[r²SCAN+rVV10] Ra5N3 [R-3m]: density = 7.15 g/cm³, cohesive energy = 3.24 eV/atom